## CuPt-ordered AlAs2Ga (11-20), sites: 1
RPA, on RPBE's structures results
adsorption energy of CO in the RPA: -0.30 eV

## palladium monoselenide (100) (No. 84), sites: 1
RPA, on RPBE's structures results
adsorption energy of CO in the RPA: -0.91 eV

## Ir4Si4Sm3 (001) (No. 71)
RPA, on RPBE's structures results
adsorption energy of CO in the RPA: -1.89 eV

## C2HfNb (10-14) (No. 166)
RPA, on RPBE's structures results
adsorption energy of CO in the RPA: -0.54 eV

## IrNi5 (310) (No. 12)
RPA, on RPBE's structures results
adsorption energy of CO in the RPA: -1.76 eV

## Ni6GaTe2 (I4mm), (001) surface
RPA, on RPBE's structures results
adsorption energy of CO in the RPA: -0.88 eV

## IrLa2Ni (001) (No. 38)
RPA, on RPBE's structures results
adsorption energy of CO in the RPA: -1.75 eV

## PRuSr (001) (No. 129)
RPA, on RPBE's structures results
adsorption energy of CO in the RPA: -1.28 eV

## Tb3Ni6Al2 (Im-3m), (110) surface
RPA, on RPBE's structures results
adsorption energy of CO in the RPA: -1.61 eV

## InIr2Sc (111) (No. 123)
RPA, on RPBE's structures results
adsorption energy of CO in the RPA: -1.75 eV

## Heusler LiNi2Sn (110)
RPA, on RPBE's structures results
adsorption energy of CO in the RPA: -1.31 eV

## IrSiSr2 (0001) (No. 160)
RPA, on RPBE's structures results
adsorption energy of CO in the RPA: -0.51 eV